DFT results

a-SiO2 with 4.1 F atoms/nm², etch step (*O)2SiF2 + ClF3(g) → (*O)SiF3 + *OClF2 (ClF3 breaking the Si-O back bond), central Si with r(Si–F) = 1.56, 1.58 Å and r(Si–O) = 1.60, 1.61 Å before reaction, scissile bond 1.61 Å, A_cell = 1.45 nm² by r2SCAN+rVV10 (remark: one patch of a glass that a learned potential made; one site of one small amorphous model; the surface is metastable, as it has a lower form) → d(Si–F) of the new bond in the product 1.58 Å, d(O–Cl) of the new bond in the product 1.82 Å